Calculated properties

| crystal | symmetry | system | theory | remark | result |
|---|---|---|---|---|---|
| Mo | #229 | substitutional Bi on the Mo site at the 1/2⟨111⟩ screw dislocation, 1/2⟨111⟩ dislocation, line along ⟨111⟩, one defect every 8.1 Å along the dislocation | r2SCAN on PBEsol geometries | this method missed its lab check in other metals | dislocation binding energy Eb (Eb > 0 means attraction) 0.87 eV |
| D019 Al3Y | #194 | - | RPBE + Boltzmann transport | the same calculation in r2SCAN missed its lab check | ρa(673 K), phonon-limited 63.2 micro-ohm cm; ρph along the c axis at 673 K 27.3 micro-ohm cm; orientationally averaged phonon-limited resistivity at 673 K 43.9 micro-ohm cm |
| HfO2 with the monoclinic P21/c structure and dual cation substitution by Y (6.25%) and Nb (6.25%) | - | film constrained in plane to the (001) net of the polar phase, biaxially strained by 0%, own lowest-energy orientation, alloy modeled by one Hf28Y2Nb2O64 SQS | r2SCAN+rVV10 | - | mass density 9.689 g/cm^3; effective IR-active phonon frequency 341 cm^-1 |
| AlH2(N(CH3)2) on the Al/Ir termination of IrAl(110) | - | - | RPBE//rev-vdW-DF2 | the same calculation in rev-vdW-DF2 missed its lab check on binding energies; a bond is so stretched that an adsorbate may be little more than its pieces | free energy of adsorption with harmonic vibrational contributions at 200 °C and 10 Pa -1.77 eV; free energy of adsorption with harmonic vibrational contributions at 300 °C and 10 Pa -1.51 eV; free energy of adsorption with harmonic vibrational contributions at 400 °C and 10 Pa -1.27 eV |
| polar orthorhombic (Pca21) HfO2 with Sc on 6.25% of the cation sites and compensating vacancies on 1.56% of the O sites | - | (001) film at -2% biaxial strain, one quasi-random Hf30Sc2O63 cell, single domain, axis 1 the long one and 3 along the polarization as counted from fluorite | r²SCAN | not checked against measurements | C11 451 GPa; C22 417 GPa; C33 439 GPa; C23 153 GPa; C13 139 GPa; C12 197 GPa |
| amorphous mixed oxide of indium, gallium and zinc in the atomic proportions 4:2:3 | - | O atom (neighbours Ga at 1.82 Å (which has 4 O), In at 2.06 Å (5 O), In at 2.15 Å (5 O)), pristine, quenched model 4 | r2SCAN ΔSCF | not checked against measurements; a learned potential made the glass | O 1s XPS binding energy shift vs. the mean over O atoms in the defect-free film 0.08 eV |
| hexagonal GaN | - | substitutional magnesium on the gallium site complexed with substitutional scandium on the gallium site (Mg_Ga–Sc_Ga), charge state -1, Cs symmetry | r²SCAN | - | ⟨d(Mg–N)⟩ over 4 N neighbors of the defect Mg 2.032 Å; net integrated spin magnetization 0 μ_B |
| polar orthorhombic (Pca2_1) ZrO2, La on 12.5% of cation sites, Ti on 6.25% of cation sites, compensating O vacancies on 3.12% of O sites | - | no applied stress, one SQS realization with cell contents Zr26La4Ti2O62 | r2SCAN+rVV10 | not checked against measurements; the polar phase is strongly distorted | a-axis lattice constant 5.255 Å; b-axis lattice constant 5.154 Å; c 5.156 Å |
| antipolar orthorhombic (Pbca) Hf0.5Zr0.5O2 with Ge on 6.25% of the cation sites | - | clamped to the polar phase's (111) plane at +3% biaxial strain, in its own lowest orientation, one quasi-random Hf15Zr15Ge2O64 cell | r²SCAN | not checked against measurements | minimum pseudocubic lattice parameter 5.089 Å; bpc (apc ≤ bpc ≤ cpc) 5.119 Å; longest pseudocubic lattice parameter 5.309 Å |
| FeB-type HfSi | Pnma | r2SCAN structure, axes b < c < a | r2SCAN + spin-orbit coupling | - | average Fermi velocity 4.93 ×10⁵ m/s |
| PSG with a 1:8 P:Si atomic ratio (modeled as Si32P4O74) | - | one Cl2 molecule, at the bottleneck of one simulation cell, within a ring of 9 Si, 1 P and 10 O, centered 1.9 Å from the nearest atom of the unperturbed glass, shortest contact Cl···O 2.76 Å | r2SCAN+rVV10 | not checked against measurements; the glass is a bond-switching model | permeation barrier (highest point on the lowest-barrier path through the glass, relative to the free gas) 1.45 eV; migration energy Em (deepest site to the peak of the lowest-barrier path across the glass) 1.54 eV; zero-point energy (ZPE) correction to the energy barrier for permeation 0.05 eV |
| the gas-phase dissociation WH4 → WH3 + H | - | - | CCSD(T)//ωB97X-D3(BJ) | not checked against measurements | bond dissociation energy at 0 K 2.91 eV |